{"compound": "ordered Zn0.5Cd0.5S0.25Te0.75", "space_group": "Cmm2", "method": "DFT-HSE06", "Cd4STe3–Zn4STe3 mixing energy (P-43m endmembers as reference) [meV atom⁻¹]": 11.14}